[r²SCAN] Ca-Ag-Ga compound CaAg2Ga (R-3m), (10-10) slab, 6.5 Å thick layer: workfunction = 3.33 eV
[PBEsol+D3] lithium aluminum gallium oxide Li3AlGa2O6 (C2/m), neutral missing lithium atom (VLi) (site 2 of 2), supercell of 36 atoms: net magnetic moment of the simulation cell (spin only) = 0.993 μB, maximum spin magnetic moment on a single atom = 0.070 μB
[r²SCAN] Y-Pt-Ga-Sn compound Y3PtGa3Sn2 (P-62m): unit cell dimension a = 7.305 Å, unit cell dimension c = 4.317 Å, density ρ = 7.560 g/cm3, nearest-neighbor distance averaged over all atoms = 2.804 Å, minimum interatomic distance = 2.706 Å
[PBEsol] lithium iron lead oxide LiFePb2O6, (010) thin film, roughly 8 angstroms thick, using the ordered phase's crystallographic axes, outermost lead atoms replaced by zirconium: magnetic moment = 0.26 μ_B/atom
[optB86b-vdW] K2MgCl2I2 (I4/mmm), Te substituting for Cl, 1 in 10: net magnetic moment of the simulation cell (spin only) = 0.999 μB, maximum spin magnetic moment on a single atom = 0.367 μB
[r²SCAN] Lu-Au-Al compound LuAuAl (P31m): DOS within ~0.4 eV of E_F = 0.454 states/eV per atom
[r²SCAN] magnesium hafnium oxide Mg2HfO4 (C2/m), (010) slab, 8.2 Å thick layer: electron affinity χ = 2.34 eV
[SevenNet-0 (machine-learned potential)] rubidium cobalt bismuth chloride RbCoBiCl6 (P312): formation energy from the elements = -1.17 eV per atom
[PET-OMat-S (machine-learned potential)] Zr-Co-Zn compound Zr2CoZn (P4/mmm), indium on the zinc site (InZn), substituted fraction x = 1/8: substitution energy = 0.27 eV
[N12] Ir-Co-Zn compound Ir2CoZn, (110) thin film, with a thickness of about 8 Å: magnetic moment = 0.40 μ_B/atom
[HSE12] rubidium cobalt sulfide Rb2CoS2 (Ibam), cesium on the rubidium site (CsRb), substituted fraction x = 1/12 (remark: not the ground state): computed width of the largest electronic gap close to E_F = 3.530 eV, computed E_LUMO − E_HOMO = 3.530 eV, net magnetic moment of the simulation cell (spin only) = 18 μB, maximum spin magnetic moment on a single atom = 2.648 μB
[PBEsol] Mg-Y-Au-Zn compound MgYAu4Zn2 (R-3m), lutetium on the yttrium site (LuY), substituted fraction x = 1/4: DOS within ~0.4 eV of E_F = 0.360 states/eV per atom
[r²SCAN] Mn-Fe-Co-Ni compound Mn4Fe8CoNi (C2): density ρ = 7.392 g/cm3, nearest-neighbor distance averaged over all atoms = 2.545 Å, unit cell dimension a = 4.592 Å, lattice parameter b = 17.94 Å, unit cell dimension c = 4.590 Å, angle β between the conventional lattice vectors a and c = 111.3 °
[PBEsol] strontium gold arsenide SrAuAs (P6_3/mmc), (11-20) slab, 4.5 Å thick layer: electron affinity χ = 3.06 eV
[LDA] Lu-Zn-Sn compound LuZnSn2, (100) thin film, with a thickness of about 8 Å: workfunction = 4.16 eV
[PBEsol] Rh-Ni-Cu-Al compound Rh3Ni2CuAl6 (C2/m), (001) slab, 12.4 Å thick layer: DOS within ~0.2 eV of E_F = 0.473 states/eV per atom
[r²SCAN] MgZrRhZn (F-43m), neutral Zn vacancy, 32-atom cell: DOS within ~0.4 eV of E_F = 0.653 states/eV per atom
[r²SCAN] zirconium titanium germanide Zr2TiGe2 (P4/mbm), (101) slab, 11.6 Å thick layer: workfunction = 3.71 eV
[r²SCAN] barium strontium nickel hydride BaSr3Ni2H8 (Amm2): cell volume per atom = 15.1 Å^3/atom
[PBEsol] TiMn2Ga5 (I4/mmm), (100) surface, 5.7 Å film: magnetic moment = 0.69 μ_B/atom
[LDA] hafnium indium telluride Hf4InTe8 (R-3m), neutral native tellurium interstitial (Te(i)), supercell of 52 atoms: DOS within ~0.4 eV of E_F = 0.376 states/eV per atom
[MACE-MPA-0 (machine-learned potential)] strontium lanthanum oxide Sr2La2O5 (Cmce) (remark: without LO-TO splitting): highest-frequency Γ mode without LO–TO splitting = 486 cm^-1
[r2SCAN+D3(BJ)] 6R-tantalum disulfide (R3m), germanium on the sulfur site (GeS) (site 3 of 4), substituted fraction x = 1/16: DOS within ~0.4 eV of E_F = 0.477 states/eV per atom
[rVV10] CdSbI (P2_1/m), ultrathin sheet, 2L: cleavage energy E_cl = 0.27 J m⁻²